## half-Heusler LuPtBi in F-43m, No. 216
optB86b-vdW results
density of states within about 0.4 eV of the Fermi level: 0.091 states/eV per atom

## RuCu3Al8 in C2, No. 5
DFT (PBE) results
remark: doubtful: it includes the strain energy of another functional's geometry
formation energy: -0.23 eV per atom

## Pt2NiCu3 in P-3m1
revTPSS results
remark: doubtful: it includes the strain energy of another functional's geometry
formation energy: -0.02 eV per atom

## WMoS3Se in P3m1, No. 156, uniaxially strained by -1.2% along [0001]
HSE06@PBE results
theoretical band gap: 1.05 eV